Calculated properties

compound  symmetry  system  method  Seebeck coefficient at 900 K (doping 1e+18 per cm³) [μV/K]  Seebeck coefficient at 900 K (doping 1e+19 per cm³) [μV/K]  Seebeck coefficient at 900 K (doping 1e+20 per cm³) [μV/K]  Seebeck coefficient at 900 K (doping 1e+21 per cm³) [μV/K]
rhombohedral MgZrN2  R-3m, no. 166  CB electrons  r2SCAN + spin-orbit coupling  -639  -442  -249  -92